First-principles data

Within PBE, a neutral copper interstitial in ordered In1.5Al0.5O3 (R3, no. 146) (vs. pure elements, 40 atoms/cell) is found to have an E_form of 3.51 eV.
Within MACE-MPA-0+D3(BJ) (machine-learned potential), Li2ReCl6 (R-3, no. 148) is found to have a formation enthalpy of -1.37 eV atom⁻¹.
Within PBE, an ordered Mg0.5Hg0.5S(11-20) slab (R3m, no. 160) (slab thickness = 4.1 Å) is found to have a CBM depth below vacuum of 3.65 eV.
a B2 CoFe(110) slab (slab thickness = 8.0 Å) was studied in WC, where its magnetization M equals 2.28 μB/atom.
A neutral N vacancy (next to 1 Al and 3 Ga) in GaAl2N3 (P3m1) (24-atom cell) was studied in rSCAN (remark: doubtful), where its net μ_spin per cell equals 0.124 Bohr magnetons and its maximum atom-resolved spin moment equals 0.014 Bohr magnetons.
Within PBEsol, Cr substituting for Mo (site 1 of 3) in Mo3Ru6Co (P3m1) (11.1% Cr) is found to have a cell length a of 2.702 Å, a lattice constant c of 21.49 Å, a mean dopant-site bond length (CN = 12) of 2.720 Å and a relative change in mean atomic volume of -0.897 %.
a zincblende cadmium sulfide(110) slab (slab thickness = 18.7 Å) was studied in HSE06, where its CBM depth below vacuum equals 4.27 eV. When CdS (P63mc) is measured, the electron affinity is 4.5 eV.
An aluminum substitutional on zinc in ordered Mg0.5Zn0.5Te (R3m, no. 160) (substituted fraction x = 1/7) was studied in MACE-MPA-0+D3(BJ) (machine-learned potential), where its substitution energy E_sub equals 0.34 eV.